Simulation summary

Q: What does r2SCAN give for La<sub>3</sub>RhSn in Amm2?
A: The DOS(E<sub>F</sub>) is 0.53 per eV per atom.

Task: estimate the r2SCAN result for Sr<sub>3</sub>PdGe<sub>3</sub> in C2/m.
Answer: DOS(E<sub>F</sub>) 0.38 per eV per atom

Q: What does r2SCAN give for Ba<sub>3</sub>Mg<sub>4</sub>Ag<sub>4</sub> in Immm?
A: The DOS(E<sub>F</sub>) is 0.55 per eV per atom.

Task: estimate the r2SCAN result for NbFe<sub>4</sub>Cu in F-43m.
Answer: DOS(E<sub>F</sub>) 1.07 per eV per atom

Q: What does r2SCAN give for FeNi14Al in Amm2?
A: The DOS(E<sub>F</sub>) is 1.05 per eV per atom.

Q: What does r2SCAN give for Mg2NbRh3 in P-3m1?
A: The DOS(E<sub>F</sub>) is 0.19 per eV per atom.

Task: estimate the r2SCAN result for HfMnFe in Imma.
Answer: DOS(E<sub>F</sub>) 0.57 per eV per atom

Q: What does r2SCAN give for Sc3Ru2Sn in P4/mmm?
A: The DOS(E<sub>F</sub>) is 0.35 per eV per atom.

Task: estimate the r2SCAN result for TiPd<sub>5</sub>Al<sub>2</sub> in I4/mmm.
Answer: DOS(E<sub>F</sub>) 0.35 per eV per atom

Task: estimate the r2SCAN result for Ba<sub>3</sub>SrPt<sub>2</sub>O<sub>9</sub> in P-3m1.
Answer: DOS(E<sub>F</sub>) 0.53 per eV per atom

Task: estimate the r2SCAN result for Ag2Zn4Al3 in C2/m.
Answer: DOS(E<sub>F</sub>) 0.28 per eV per atom

Q: What does r2SCAN+rVV10 give for Sr3Ag2As4 in C2/m?
A: The DOS(E<sub>F</sub>) is 0.11 per eV per atom.

Task: estimate the r2SCAN+rVV10 result for La<sub>3</sub>AsNS in P2<sub>1</sub>/m.
Answer: DOS(E<sub>F</sub>) 0.36 per eV per atom

Q: What does r2SCAN give for Ba<sub>3</sub>Ag<sub>2</sub>Sn<sub>9</sub> in Immm?
A: The DOS(E<sub>F</sub>) is 0.24 per eV per atom.

Q: What does r2SCAN give for ScTiTa2C4 in P2/m?
A: The DOS(E<sub>F</sub>) is 0.20 per eV per atom.

Q: What does r2SCAN give for Y<sub>3</sub>Mg<sub>3</sub>Cu<sub>2</sub>Au in P-62m?
A: The DOS(E<sub>F</sub>) is 0.80 per eV per atom.